DFT results

## SiO2/Si(110) stack (structure 2), Si atom (bonded to 4 O at 1.61 to 1.65 Å; 4.7 Å from the defect's centre; 4.1 Å into the amorphous SiO2 from the interface) at a Si dangling bond (backed by three O) (charge 0; spin moment 1 μB; 3.5 Å into the amorphous SiO2 from the interface) in a stack
HSE06 ΔSCF results
remark: atoms' shifts narrowly missed their lab check; one small model of the interface; the mean of any spin-split line; the frozen core made Si's shifts 12% too large in test molecules
core-level Si 2p binding-energy shift (relative to the same atom without the defect): 0.01 eV

## Si (elemental silicon), Se_Si–Ge_Si complex, charge +2, atom: Si with 3 Si at 2.35 to 2.36 Å and 1 Se at 2.49 Å, 2.5 Å from the defect
r2SCAN ΔSCF results
remark: such values missed their lab check; one k-point can split like atoms by about 0.3 eV; the frozen core may make Si's shifts 10 to 20% too large; less sure, as charge may have moved towards the hole
core-level Si 2p binding-energy shift (relative to the perfect crystal): 1.41 eV
final-state (screening) part of the Si 2p shift (relative to the perfect crystal): -0.07 eV

## (001) silicon with HfO2 over an interlayer of SiO2, Si atom (bonded to 3 O at 1.63 to 1.66 Å and 1 Si at 2.39 Å; 1.3 Å from the defect's centre; 2.5 Å into the amorphous SiO2 from the Si/SiO2 interface at the channel's lower face) at an O vacancy (charge 0; 2.2 Å into the amorphous SiO2 from the Si/SiO2 interface at the channel's lower face) in a stack
HSE06 ΔSCF results
remark: atoms' shifts narrowly missed their lab check; one small model of the interface; the frozen core made Si's shifts 12% too large in test molecules; includes this model's interface dipole
core-level Si 2p binding-energy shift (relative to the mean line inside the Si without the defect): 2.13 eV

## alpha-quartz silicon(IV) oxide, O_i–P_Si complex, charge -1, atom: Si with 5 O at 1.67 to 1.84 Å and 1 P at 2.61 Å, 1.8 Å from the defect
HSE06 ΔSCF on r2SCAN geometries results
remark: such values missed their lab check; the frozen core may make Si's shifts 10 to 20% too large
core-level Si 2p binding-energy shift (relative to the perfect crystal): -1.50 eV